{"compound": "MoCl4_ads + H_ads → MoCl3_ads + HCl_ads on the Si termination of hexagonal MoSi2(10-11)", "method": "rev-vdW-DF2", "remark": "this method missed its lab check; the surface itself rearranges; the saddle is only one stage's, and another may be higher; DFT didn't follow the whole path", "reaction barrier referenced to the separately adsorbed reactants [eV]": 1.12}
{"compound": "hydrogenated amorphous silicon carbonitride (SiCN:H) with 39% H (modelled as Si36N22C28H54)", "system": "reaction Si-CH3 + NH3 → Si-NH2 + CH4 of one molecule with one Si-CH3 bond, at one 1.85 Å bond picked for a low product, with the attacked Si bonded to 2 N and 2 C, and the leaving C to 3 H and 1 Si at angles of 108°, 110° and 114° to the bond", "method": "rev-vdW-DF2 on r2SCAN+rVV10 geometries", "remark": "barely checked against measurements; the glass is a bond-switching model; probably about 0.2 eV too low, to judge by coupled cluster on molecules", "relative TS energy ΔE_TS (w.r.t. the gas-phase reactant and guest-free glass) [eV]": 3.37, "energy barrier relative to the most stable pre-reaction complex at the bond [eV]": 3.59}
{"compound": "clean (110) surface of tungsten", "system": "reaction HfCl4 → HfCl3* + Cl* at a full inhibitor layer of thiophene (bound by thiophene → C4H4S*; 2.7 per nm²), 1.48 nm² of surface per supercell", "method": "rev-vdW-DF2//r2SCAN+rVV10", "remark": "not checked against measurements; from a constrained structure, not a true saddle", "energy of the transition state with respect to the separated reactants [eV]": -0.37, "activation barrier from the adsorbed state [eV]": 0.27, "inhibitor-induced shift in transition-state energy (inhibited minus uninhibited surface, each at its best site) [eV]": 2.25}
{"compound": "a-SiO2 (4.1 OH/nm²)", "system": "reaction O-H* + Hf(OtBu)4 → O-Hf(OtBu)3* + tBuOH (Hf(OtBu)4 = tetrakis(tert-butoxo)hafnium) at a full inhibitor layer of trimethoxy(propyl)silane (bound by Si(nPr)(OMe)3 + H* → SiC5H13O2* + CH4O; 2.8 per nm²), less one molecule per cell,, in-plane cell area 1.45 nm², pressure of the gas 10 Pa", "method": "transition-state theory on r2SCAN+rVV10", "remark": "not checked against measurements; crowded by its periodic images; one patch of a glass that a learned potential made; the slab has a lower form; with estimated vibrations", "log10 of the net rate per site in s⁻¹ at 150 °C, ignoring competing reactions": -15.3, "log10 of the net rate per site in s⁻¹ at 250 °C, ignoring competing reactions": -14.1, "log10 of the net rate per site in s⁻¹ at 350 °C, ignoring competing reactions": -13.3}
{"compound": "O-deficient site (V_O) with added H close to the a-SiO2/a-InGaZnO4 interface", "system": "z = 0.8 Å into amorphous InGaZnO4, with z = 0 at interface 1", "method": "HISS", "remark": "one site in one model; a lower structure may be missing; the passivant doesn't stay bonded at the defect; not checked against measurements", "H binding energy with E_F at the conduction band edge of a-InGaZnO4 (free-atom reference, positive = bound) [eV]": 3.10}
{"compound": "electron-induced dipolar dissociation of gaseous CClBr2I into I⁻ and CClBr2⁺", "method": "ωB97M-V//ωB97X-D3(BJ)", "remark": "not checked against measurements", "thermochemical onset at 0 K [eV]": 6.50}
{"compound": "polar orthorhombic (Pca21) ZrO2 with Sr on 6.25% of the cation sites and compensating vacancies on 3.12% of the O sites", "system": "stress-free, one quasi-random Zr30Sr2O62 cell, uniform polarization reversal with oxygen crossing the cation planes, through Pbcm", "method": "HSE06 on r2SCAN+rVV10 geometries", "remark": "not checked against measurements", "ferroelectric switching barrier [meV per formula unit]": 142.9}
{"compound": "monoclinic HfO2", "system": "N_O, 3-fold O site, q = -1, 1e20 cm⁻³ defects, no phonon-carrier scattering", "method": "HSE06 (partly with r2SCAN force constants) + T-matrix and Boltzmann transport", "remark": "the same calculation in r2SCAN missed its lab check on dopants that give free carriers; the host's anharmonic force constants fit less well than usual", "mean phonon-defect scattering rate at 1.5 THz (mass perturbation only) [ns⁻¹]": 0.00014, "mean phonon-defect scattering rate at 2 THz (mass perturbation only) [ns⁻¹]": 0.00043, "mean phonon-defect scattering rate at 3 THz (mass perturbation only) [ns⁻¹]": 0.0022, "mean phonon-defect scattering rate at 4 THz (mass perturbation only) [ns⁻¹]": 0.015, "mean phonon-defect scattering rate at 6 THz (mass perturbation only) [ns⁻¹]": 0.27, "mean phonon-defect scattering rate at 8 THz (mass perturbation only) [ns⁻¹]": 5.3}
{"compound": "clean Cu2O(111) slab", "system": "surface Cu atom (bonded to O, and to Cl of the adsorbate; 0.6 Å below the adsorbate-free surface's top heavy atom) beside reacted HCl (split into Cl (on Cu) and H (on O)), adsorption density 0.81 nm⁻²", "method": "r2SCAN ΔSCF on r2SCAN+rVV10 geometries", "remark": "its lab check passed, but had no case like this; another termination may be more stable; the surface is metastable, as it has a lower form; includes a rearrangement of the slab; its calibration, in a metal, may not carry over; other products may be lower; less sure for a transition metal in a compound", "Cu 2p3/2 XPS peak position on a binding-energy scale zeroed at the adsorbate-free surface's vacuum level and calibrated with one measured line [eV]": 937.62}
{"compound": "InGaZnO4 (amorphous, low density, 5.24 g/cm³)", "system": "O atom (bonded to 1 In, 1 Ga and 2 Zn at 1.94 to 2.20 Å), defect-free quenched configuration #7", "method": "HSE06 on r2SCAN geometries", "remark": "such values missed their lab check; a learned potential made the glass", "¹⁷O QCC (C_Q) [MHz]": 2.93}
{"compound": "clean RuAl(110) slab", "system": "Ti atom (bonded to 4 Cl, and to Ru of the surface) of intact adsorbed TiCl4, adsorption density 1.00 nm⁻²", "method": "r2SCAN on r2SCAN+rVV10 geometries", "remark": "partly dissociated, with a bond stretched by over 18%; at best metastable, as a reacted form is lower", "initial-state Bader charge of Ti (no core hole) [e]": 1.61, "Bader charge on Ti in the core-hole state, including the charge of the hole [e]": 1.27, "adsorbate Bader electron gain in the core-hole state (overstates charge transfer)": 1.21}
{"compound": "OH⁻-induced splitting of Si(GeH3)F2-GeH3 (SiGe model cluster) at its Si–Ge bond under aqueous conditions", "system": "3 additional explicit water molecules, 1 M etchant, associative mechanism", "method": "ωB97M-V/SMD//B3LYP-D4", "remark": "this method missed its lab check", "ΔE_elec of the product complex vs. separated reactants [kJ mol⁻¹]": -222.7}
{"compound": "charge-compensated Y-doped tetragonal HfO2 (P42/nmc) with Y on 12.5% of cation sites and vacancies on 3.12% of O sites", "system": "0% biaxial strain relative to the polar phase's (001) plane, lowest-energy orientation for this phase, one Hf28Y4O62 SQS cell", "method": "PBEsol", "remark": "not checked against measurements; the tetragonal cell is distorted, and is tetragonal only on average", "min(a_pc, b_pc, c_pc) [Å]": 5.055, "intermediate axis length of the pseudocubic unit cell [Å]": 5.098, "max(a_pc, b_pc, c_pc) [Å]": 5.239}
{"compound": "nitrided SiO2 on Si(110)", "system": "Si dangling bond (backed by three Si, a centre of the Pb family) (charge -1; 0.4 Å into the Si from the interface; nearest its centre are Si at 0.0 Å, Si at 2.3 Å and Si at 2.3 Å) in a stack", "method": "PBEsol on HSE06 geometries", "remark": "atoms' shifts narrowly missed their lab check; one small model of the interface", "defect-induced initial-state Si 2p core-level shift for one atom 0.0 Å from the defect center [eV]": -1.01, "initial-state contribution to the defect-induced Si 2p binding-energy shift ΔE_B of an individual atom 2.3 Å from the defect center (algebraically lower of 2 distinct shifts at that distance) [eV]": -0.54, "initial-state Si 2p BE shift due to the defect for the atom with the higher of 2 distinct values 2.3 Å from its center [eV]": -0.48, "defect-induced initial-state Si 2p core-level shift for one atom 2.4 Å from the defect center [eV]": -0.52, "defect-induced initial-state O 1s core-level shift for one atom 3.2 Å from the defect center [eV]": -0.49, "defect-induced initial-state O 1s core-level shift for one atom 3.5 Å from the defect center [eV]": -0.46}
{"compound": "a-GaZnO (Ga:Zn = 2:1)", "system": "Zn atom (bonded to 4 O at 1.93 to 2.15 Å), defect-free quenched configuration #2", "method": "r2SCAN with semicore states", "remark": "such values missed their lab check; a learned potential made the glass", "⁶⁷Zn quadrupolar coupling constant C_Q [MHz]": 26.2}
{"compound": "ferroelectric orthorhombic ZrO2", "system": "Ta_Zr", "method": "DD-RSH-CAM", "distance between Ta and its nearest neighbor O in the +1 charge state [Å]": 1.91, "displacement of Ta from the lattice site in charge state +1 [Å]": 0.02, "distance between Ta and its nearest neighbor O in the 0 charge state [Å]": 2.00, "displacement of Ta from the lattice site in charge state 0 [Å]": 0.04, "distance between Ta and its nearest neighbor O in the -1 charge state [Å]": 2.12, "displacement of Ta from the lattice site in charge state -1 [Å]": 0.05}